Computed values

r²SCAN and r²SCAN+rVV10 run on SnBa2CsS4Cl (I4/mcm) finished: highest polar longitudinal frequency = 407 cm-1